Simulation summary

r2SCAN predicts that Ni2Al2O5 (C2/m) has a theoretical band gap Eg of 2.5 eV.
PBEsol+DMFT at 600 K, paramagnetic predicts that Li6Mn2O5 (Immm) (double counting: following, kelvin: 600) has a theoretical energy gap of the paramagnetic state from dynamical mean-field theory of 4.0 eV, a largest screened local moment along one axis from paramagnetic DMFT of 4.8 μB and a maximum root-mean-square z component of the instantaneous local moment in DMFT of 4.83 μB.
r2SCAN gives K2CoH5 (Fmm2) a crystallographic density Dx of 1.81 g cm⁻³ and a cohesive energy per atom of 2.32 eV per atom.
r2SCAN gives CsCl-type LuPd (Pm-3m) (element: H) a mean binding energy of hydrogen atoms occupying interstitial voids of 0.21 eV per atom, a volume increase of the H-filled structure relative to the unfilled host of 23.0 %, a hydrogen uptake in atoms per formula unit of 3, a decomposition energy after filling with hydrogen (negative if stable) of 108 meV/atom and a volume increase per H atom of 3.1 Å³.
r2SCAN+rVV10 gives Pb2PtBr6 (P21/c) a formation energy per atom of -0.7 eV per atom.
r2SCAN+rVV10 predicts that Mg2CrPSe (P4/nmm) has a crystallographic density Dx of 3.94 g cm⁻³, an E_compound − E_competing phases of 57 meV/atom and a cohesive energy per atom of 3.61 eV per atom.
r2SCAN predicts that Na3WN3 (Pc) has a theoretical band gap Eg of 2.1 eV.
r2SCAN+rVV10 gives ZnSiTe3 (C2/m) a theoretical minimum direct energy gap of 1.23 eV.
r2SCAN predicts that KMo2Se4 (Pmm2) has a formation energy per atom of -0.8 eV per atom.
r2SCAN+rVV10 gives Hg3SeS2 (C2) a crystallographic density Dx of 8.37 g cm⁻³, an E_compound − E_competing phases of 4 meV/atom and a cohesive energy per atom of 2.09 eV per atom.
r2SCAN gives Lu3GaO6 (Cmc21) a formation energy per atom of -3.4 eV per atom.
r2SCAN gives Ba2CuNbO6 (I4/mmm) (no spin) a formation energy per atom of -2.5 eV per atom.
r2SCAN+rVV10 predicts that EuCdSn (P-62m) has a formation energy per atom of -0.6 eV per atom.
r2SCAN+U+rVV10 gives Cs2VCl5 (P4/mmm) a magnetization M of 0.0 μB/atom.
optB86b-vdW gives SnP2S6 (R3) a volume per atom of 23 Å³ per atom.
r2SCAN+rVV10 gives K2Pb2Te3 (I213) a formation energy per atom of -0.8 eV per atom.
r2SCAN predicts that Hf2NbCo3 (P-3m1) has a bulk modulus of 166 GPa.
PBE gives CaY2Ni3Sb3 (Imm2) a volume per atom of 22 Å³ per atom.
PBE predicts that Hf7O11N2 (C2/m) has a formation energy per atom of -3.1 eV per atom.
r2SCAN predicts that BiMgTaO6 (P-421m) has a theoretical band gap Eg of 0.9 eV.
PBE gives L21 ScPd2Al a bulk modulus of 130 GPa.
PBE gives BaMg2Cu2 (I4/mmm) a formation energy per atom of -0.1 eV per atom.
r2SCAN+rVV10 predicts that CuMn2InTe4 (I-42m) has a crystallographic density Dx of 5.48 g cm⁻³, an E_compound − E_competing phases of 14 meV/atom and a cohesive energy per atom of 3.39 eV per atom.
r2SCAN0 gives Na2CaMgF6 (R3) a formation energy per atom of -3.7 eV per atom.